Calculated properties

* the gas-phase dissociation Co(NH2)(iPr-amd) → Co(NH2) + iPr-amd, iPr-amd: N,N'-diisopropylacetamidinato: r²SCAN-D4//ωB97X-D3(BJ) (remark: not checked against measurements) BDE at 0 K 3.88 eV
* gas-phase dissociation Y(NH2)(NMe2)2 → Y(NMe2)2 + NH2: CCSD(T)//ωB97X-D3(BJ) (remark: not checked against measurements) BDE at 0 K 4.14 eV
* gas-phase dissociation Mg(OH)(acac) → Mg(acac) + OH, acac: acetylacetonato: r²SCAN-D4//ωB97X-D3(BJ) (remark: not checked against measurements) BDE at 0 K 4.71 eV
* the gas-phase dissociation Si(NMe2)2(OH) → Si(NMe2)2 + OH: CCSD(T)//ωB97X-D3(BJ) (remark: not checked against measurements) BDE at 0 K 3.43 eV
* the gas-phase dissociation LaPhCl2 → LaCl2 + Ph: ωB97M-V//ωB97X-D3(BJ) (remark: not checked against measurements) BDE at 0 K 3.48 eV
* gas-phase dissociation TeMe(NEt2) → Te(NEt2) + CH3: PBE0-D3(BJ)//ωB97X-D3(BJ) (remark: not checked against measurements) BDE at 0 K 2.01 eV
* the gas-phase dissociation ScEt3 → ScEt2 + C2H5: CCSD(T)//ωB97X-D3(BJ) (remark: not checked against measurements) BDE at 0 K 3.07 eV
* the gas-phase dissociation SnCl2(NHMe2) → SnCl(NHMe2) + Cl: CCSD(T)//ωB97X-D3(BJ) (remark: not checked against measurements) BDE at 0 K 4.17 eV